DFT results

Formula; Space group; Case; Theory; Remark; Result
Ti5NbN6; No. 164; -; DFT (LDA); -; mean density of states in a window of roughly ±0.4 eV centred on EF 0.440 states/eV per atom
hexagonal close-packed aluminum; -; -; HSE12s; doubtful: differences from other cells or methods may come from unequal k-meshes, smearings or other settings; mean density of states in a window of roughly ±0.4 eV centred on EF 0.371 states/eV per atom
Sc2Pt4ZnCd; No. 65; -; optB86b-vdW; -; mean density of states in a window of roughly ±0.4 eV centred on EF 0.345 states/eV per atom
Cu2HgSnTe2Se2; Fmm2; -; AM05; -; "mean density of states in a window of roughly ±0.4 eV centred on EF 0.182 states/eV per atom; Cu2HgSnTe4–Cu2HgSnSe4 mixing energy (I-42m endmembers as reference) 15.51 meV per atom"
Hf2Co; No. 140; -; SCAN+rVV10; -; mean density of states in a window of roughly ±0.4 eV centred on EF 0.908 states/eV per atom
HfScB4; No. 191; (1,1) superlattice; r2SCAN+rVV10; -; mean density of states in a window of roughly ±0.4 eV centred on EF 0.204 states/eV per atom
antiperovskite La3AlN; Pm-3m; -; v2-sregTM; -; mean density of states in a window of roughly ±0.4 eV centred on EF 0.552 states/eV per atom
V4FeCo5Al2; No. 139; -; DFT-r2SCAN; -; "mean density of states in a window of roughly ±0.4 eV centred on EF 0.641 states/eV per atom; spin polarization near the Fermi level 74.52 %; ω_max(Γ) of the simulation cell 351.9 cm⁻¹; largest local magnetic moment (spin contribution) 1.523 μB; V2Fe3Al–V2Co3Al mixing energy (P4/mmm endmembers as reference) 10.94 meV per atom"
Sn2Si4GeC; Cmm2; -; DFT-HSE06; -; mean density of states in a window of roughly ±0.4 eV centred on EF 0.057 states/eV per atom
Mg4PdAu3Al2; No. 5; -; LAK; -; mean density of states in a window of roughly ±0.4 eV centred on EF 0.310 states/eV per atom
Sr3AgPd2Zn3Ga3; No. 8; -; DFT-r2SCAN; -; "mean density of states in a window of roughly ±0.4 eV centred on EF 0.425 states/eV per atom; ω_max(Γ) of the simulation cell 214.0 cm⁻¹"
YAl3Hf2N4; No. 8; -; rVV10; -; "mean density of states in a window of roughly ±0.4 eV centred on EF 0.324 states/eV per atom; VRH shear modulus G 64.88 GPa; polycrystalline Young's modulus (Hill) 164.9 GPa; ω_max(Γ) of the simulation cell 562.5 cm⁻¹; Voigt-Reuss-Hill Poisson ratio ν_VRH 0.271; polycrystalline longitudinal elastic wave velocity vl 5.341 km/s"